Calculated properties

We ran r2SCANh on Mg$_2$W$_3$O$_8$ in P6$_3$mc and found that its computed band gap is 2.9 eV.
We ran DFT-r2SCAN on Ti4MoN4 in I4/m and found that its formation energy is -1.6 eV/atom.
When CsMn$_2$TeF$_3$ in I$\bar{4}$m2 is calculated with DFT-r2SCAN, the net magnetic moment is 0.0 μB/atom.
When ZnTi$_2$GeS$_6$ in P$\bar{1}$ is calculated with r2SCAN+rVV10, the net magnetic moment is 0.0 μB/atom.